GGA-PBE run on orthorhombic TiOBr (Pmmn) finished: volumetric mass density = 3.80 g/cm^3, E_compound − E_competing phases = 28 meV per atom, energy of cohesion = 5.40 eV per atom, D(EF) = 0.55 per eV per atom; vs observed: density 4.22 g/cm³ (293 K, pycnometry)
r2SCAN+rVV10 run on CuNbI6 (P2/m) finished: volumetric mass density = 5.32 g/cm^3, E_compound − E_competing phases = 31 meV per atom, energy of cohesion = 2.87 eV per atom
GGA-PBE run on hexagonal Fe₃GaGe₂ (P6/mmm) finished: volumetric mass density = 7.27 g/cm^3, E_compound − E_competing phases = -32 meV per atom, energy of cohesion = 4.32 eV per atom, D(EF) = 0.41 per eV per atom
GGA-PBE run on cubic CeGa₂ (Fd3̄m) finished: volumetric mass density = 7.49 g/cm^3, E_compound − E_competing phases = 60 meV per atom, energy of cohesion = 3.74 eV per atom, D(EF) = 2.36 per eV per atom
r²SCAN run on monoclinic K₃LiIrO₄ (C2/c) finished: volumetric mass density = 4.30 g/cm^3, E_compound − E_competing phases = -41 meV per atom, energy of cohesion = 4.03 eV per atom
r2SCAN+rVV10 run on K3Bi2Cl9 (P321) finished: volumetric mass density = 3.14 g/cm^3, E_compound − E_competing phases = 67 meV per atom, energy of cohesion = 3.09 eV per atom
r²SCAN run on rhombohedral Ca₂PI (R3̄m) finished: volumetric mass density = 3.32 g/cm^3, E_compound − E_competing phases = -70 meV per atom, energy of cohesion = 3.84 eV per atom
GGA-PBE run on InCr5Te8 (C2/m) finished: volumetric mass density = 6.23 g/cm^3, E_compound − E_competing phases = 28 meV per atom, energy of cohesion = 3.20 eV per atom, D(EF) = 0.25 per eV per atom
GGA-PBE run on rhombohedral LiBiF₆ (R3̄) finished: volumetric mass density = 4.48 g/cm^3, E_compound − E_competing phases = -97 meV per atom, energy of cohesion = 3.56 eV per atom
r²SCAN run on hexagonal Y₃CoIr₂Sn₃ (P6̄2m) finished: volumetric mass density = 9.62 g/cm^3, E_compound − E_competing phases = 40 meV per atom, energy of cohesion = 5.32 eV per atom, D(EF) = 0.73 per eV per atom
r2SCAN+U run on brownmillerite-type Ca₂MnGaO₅ (Ima2) finished: volumetric mass density = 4.29 g/cm^3, E_compound − E_competing phases = -13 meV per atom, D(EF) = 0.06 per eV per atom
r²SCAN run on tetragonal HfGe₂O₆ (P4₂/mnm) finished: volumetric mass density = 7.45 g/cm^3, E_compound − E_competing phases = 104 meV per atom, energy of cohesion = 5.85 eV per atom
r²SCAN run on cubic Y₄RhCd (F4̄3m) finished: volumetric mass density = 5.99 g/cm^3, E_compound − E_competing phases = -20 meV per atom, energy of cohesion = 4.34 eV per atom, D(EF) = 0.89 per eV per atom
r2SCAN+rVV10 run on orthorhombic Ce₄C₂Cl₅ (Immm) finished: volumetric mass density = 4.89 g/cm^3, E_compound − E_competing phases = -26 meV per atom, energy of cohesion = 5.52 eV per atom, D(EF) = 0.21 per eV per atom
r²SCAN run on LiEuP (P63/mmc) finished: volumetric mass density = 5.10 g/cm^3, E_compound − E_competing phases = -40 meV per atom, energy of cohesion = 3.55 eV per atom, D(EF) = 0.20 per eV per atom
GGA-PBE run on W3As2O12 (P31m) finished: volumetric mass density = 5.42 g/cm^3, E_compound − E_competing phases = 23 meV per atom, energy of cohesion = 5.90 eV per atom